Computed values

1. BaAg$_{6}$Sn$_{2}$ [R-3m]: r²SCAN+rVV10 density 8.11 g/cm³, energy above competing phases 163 meV/atom, cohesive energy 3.22 eV/atom, states at Fermi level 0.40 per eV per atom
2. BaP$_{8}$ [P-1]: r²SCAN+rVV10 density 3.22 g/cm³, energy above competing phases -3 meV/atom, cohesive energy 3.81 eV/atom
3. Ta$_{44}$MnB$_{90}$ [C2/m]: r²SCAN density 12.15 g/cm³, energy above competing phases 64 meV/atom, cohesive energy 7.42 eV/atom, states at Fermi level 0.30 per eV per atom
4. BaNdEuNbO$_{6}$ [P-1]: r²SCAN density 6.78 g/cm³, energy above competing phases 39 meV/atom
5. TlAsO$_{2}$ [Pbcm]: r²SCAN+rVV10 density 7.20 g/cm³, energy above competing phases 21 meV/atom, cohesive energy 3.93 eV/atom
6. CaTi(BO$_{3}$)$_{2}$ [R-3]: r²SCAN density 3.27 g/cm³, energy above competing phases 4 meV/atom, cohesive energy 6.64 eV/atom
7. LaIn$_{2}$Bi [P4/mmm]: r²SCAN+rVV10 density 8.52 g/cm³, energy above competing phases 19 meV/atom, cohesive energy 3.65 eV/atom, states at Fermi level 0.48 per eV per atom
8. ScNiSi$_{3}$ [Cmmm]: r²SCAN+rVV10 density 4.16 g/cm³, energy above competing phases -26 meV/atom, cohesive energy 5.37 eV/atom, states at Fermi level 0.24 per eV per atom [observed: ScNiSi3 (Amm2): density 4.09 g/cm³ (measured density)]
9. TiVO$_{3}$ [R-3]: r²SCAN density 4.74 g/cm³, energy above competing phases -29 meV/atom, cohesive energy 6.56 eV/atom
10. VSbO$_{5}$ [C2/c]: r²SCAN+U density 4.35 g/cm³, energy above competing phases -34 meV/atom
11. Sr$_{2}$O(CN$_{2}$) [R-3m]: r²SCAN+rVV10 density 3.84 g/cm³, energy above competing phases 28 meV/atom, cohesive energy 5.66 eV/atom
12. Ti3Pt4Sb4 [I-42m]: r²SCAN density 9.98 g/cm³, energy above competing phases -138 meV/atom, cohesive energy 5.14 eV/atom